Computed values

Ba2CaAg2S4 (010) surface (space group C2/m), 8.1 Å film by hybrid DFT (HSE06) => theoretical band gap 1.90 eV
Cd2Zn2STe3 (space group Cm) by hybrid DFT (HSE06) => theoretical band gap 0.89 eV